Simulation summary

compound; system; functional; remark; result
p(2×2) asymmetric-dimer reconstruction of clean Si(100); C atom (bonded to O and 2 C, and to Si of the surface) of intact adsorbed hexafluoroacetylacetone (enol), areal coverage of 0.85 per square nanometer; r2SCAN ΔSCF on r2SCAN+rVV10 geometries; not checked against measurements; "C 1s core-electron binding energy (CEBE) shift relative to C attached to O and 2 C in hexafluoroacetylacetone vapor, with heavy neighbors 1.31, 1.36 and 1.52 Å away -2.86 eV; initial-state part of the C 1s shift (relative to C bonded to O and 2 C in gaseous Hhfac, 1.31, 1.36 and 1.52 Å from its heavy neighbours) -0.91 eV; final-state (screening) part of the C 1s shift (relative to C bonded to O and 2 C in gaseous Hhfac, 1.31, 1.36 and 1.52 Å from its heavy neighbours) -1.95 eV"
CH3-terminated amorphous SiO2 (4.1 Si-CH3 nm⁻²); "C atom (in a molecule with no bond to the surface; bonded to H and 2 C; one of 5 alike) of intact adsorbed SiPh(OMe)3, areal coverage of 0.69 per square nanometer"; HSE06 ΔSCF on r2SCAN+rVV10 geometries; "not checked against measurements; one small patch, and a learned potential made the glass"; core-level C 1s binding-energy shift (relative to C bonded to H and 2 C in gaseous SiPh(OMe)3, 1.39 and 1.39 Å from its heavy neighbours) -1.09 eV
SiO2 on the {0001} faces of 4H-SiC; "added C atom (bonded to 1 C at 1.36 Å and 2 Si at 1.78 Å; 6.1 Å into the 4H-SiC from the interface at the C face (000-1) of 4H-SiC) at interstitial C (charge 0; spin moment 2 μB; 6.1 Å into the 4H-SiC from the interface at the C face (000-1) of 4H-SiC) in a stack"; r2SCAN ΔSCF on HSE06 geometries; "atoms' shifts narrowly missed their lab check; one small model of the interface; the mean of any spin-split line"; C 1s CLS vs. the mean BE inside defect-free 4H-SiC -0.36 eV
hydroxylated monoclinic HfO2(-111), with 2.3 terminal OH and 2.3 bridging OH per nm²; "C atom (in C6H18HfN3; bonded to 3 H and N; one of 6 alike) of the adsorbed product of the step O-H* + HfCp(NMe2)3 → O-Hf(NMe2)3* + CpH, coverage 0.76 per nm²"; HSE06 ΔSCF on r2SCAN+rVV10 geometries; "not checked against measurements; the product may have lower forms"; binding-energy shift of the C 1s photoelectron line from that of C with 3 H and one N as bonded neighbours in the gaseous HfCp(NMe2)3 precursor 0.00 eV
Al2O3 (amorphous, 7.2 surface OH per nm²); "C atom (in a molecule with no bond to the surface; bonded to 2 C and S) of intact adsorbed PhSH, areal coverage of 0.90 per square nanometer"; r2SCAN ΔSCF on r2SCAN+rVV10 geometries; "not checked against measurements; one small patch, and a learned potential made the glass; the surface is metastable, as it has a lower form"; "core-level C 1s binding-energy shift (relative to C bonded to 2 C and S in gaseous PhSH) -0.13 eV; initial-state part of the C 1s shift (relative to C bonded to 2 C and S in gaseous PhSH) 0.71 eV; final-state (screening) part of the C 1s shift (relative to C bonded to 2 C and S in gaseous PhSH) -0.84 eV"
bare Mo(110); "C atom (in C5H5; bonded to H and 2 C, and to 2 Mo of the surface; one of 4 alike) of the adsorbed product of the step RuCp2 → Ru(C5H5)* + C5H5*, coverage 0.89 per nm²"; r2SCAN ΔSCF on r2SCAN+rVV10 geometries; "not checked against measurements; the product may have lower forms"; "chemical shift of the carbon 1s binding energy relative to C with one H, 2 C and one Ru as neighbours in ruthenocene vapour, with the surface's pre-adsorption work function added -1.21 eV; initial-state part of the C 1s shift (relative to C bonded to H, 2 C and Ru in gaseous RuCp2, after adding the adsorbate-free surface's work function) 1.38 eV; final-state (screening) part of the C 1s shift (relative to C bonded to H, 2 C and Ru in gaseous RuCp2, after adding the adsorbate-free surface's work function) -2.59 eV"
(2×2) phase of fcc-site O on Ir(111) at 1/4 ML coverage; "C atom (bonded to H and 2 C; C-C 1.36 to 1.47 Å; one of 2 alike) of intact adsorbed MgCp2, areal coverage of 0.98 per square nanometer"; r2SCAN ΔSCF on r2SCAN+rVV10 geometries; "not checked against measurements; partly dissociated, with a bond stretched by over 18%"; "core-level C 1s binding-energy shift (relative to C bonded to H, 2 C and Mg in gaseous MgCp2, after adding the adsorbate-free surface's work function) -0.83 eV; initial-state part of the C 1s shift (relative to C bonded to H, 2 C and Mg in gaseous MgCp2, after adding the adsorbate-free surface's work function) 1.57 eV; final-state (screening) part of the C 1s shift (relative to C bonded to H, 2 C and Mg in gaseous MgCp2, after adding the adsorbate-free surface's work function) -2.40 eV"
bare amorphous InGaZnO4; "C atom (bonded to 3 H and Si; one of 3 alike) of intact adsorbed SiHMe3, coverage 0.86 per nm²"; HSE06 ΔSCF on r2SCAN+rVV10 geometries; "not checked against measurements; one small patch, and a learned potential made the glass; at best metastable, as a reacted form is lower"; core-level C 1s binding-energy shift (relative to C bonded to 3 H and Si in gaseous SiHMe3) 0.21 eV